DFT results

compound & symmetry & system & functional & result & experiment \\
\hline
Zn2ZrTiTe6 & Pm & - & r2SCAN+rVV10 & V/N 28.9 Å³/atom & - \\
triclinic GaNbMoO$_7$ & P-1 & - & r2SCAN+rVV10 & formation enthalpy -2.39 eV atom⁻¹ & - \\
α-SnSe & Pnma & - & r2SCAN & formation enthalpy -0.46 eV atom⁻¹ & formation enthalpy = -92 kJ/mol (298 K) \\
CaCr2O4 & Pnma & - & LDA+U, by the generalised Bloch theorem & spin-spiral stabilisation energy relative to the most stable collinear order (generalised Bloch theorem) 2.6 meV per magnetic atom; spin-spiral wavelength λ (generalised Bloch theorem) 10 angstrom & - \\
triclinic Ge$_3$WN$_4$ & P-1 & - & r2SCAN & ρ$_{calc}$ 6.64 g/cc; energy above the convex hull of competing phases 19 meV/atom; cohesive energy per atom 5.09 eV atom⁻¹; electronic density of states at the Fermi level N(E$_F$) 0.04 per eV per atom & - \\
tetragonal V$_4$PtGa$_3$ & P-4m2 & - & r2SCAN & V/N 14.3 Å³/atom & - \\
hexagonal Ni$_2$VGe & P6$_3$/mmc & double counting: fixed, bands: r2scan, kelvin: 600 & r2SCAN+DMFT at 600 K with a fixed double counting, paramagnetic & band gap of the paramagnetic state from DMFT 0.0 eV; DMFT quasiparticle mass enhancement m*/m$_b$ 1.39; electronic specific heat coefficient γ per formula unit from dynamical mean-field theory 11.8 mJ/(mol K²); largest PM-state long-lived site magnetic moment along one axis calculated with DMFT 0.40 μB; largest unscreened (instantaneous) local moment along one axis within DMFT 1.97 μB & - \\
cubic Fr$_8$Te$_3$ & Pm-3m & - & r2SCAN+rVV10 & bulk modulus B$_0$ 8 GPa & - \\